Within WC, Sc3InN4 (scandium indium nitride) (No. 166) (-1.5% [1-100] uniaxial strain) is found to have an energy relative to the unstrained cell of 3.023 meV/atom and a uniaxial stress, positive in tension of -5.567 GPa.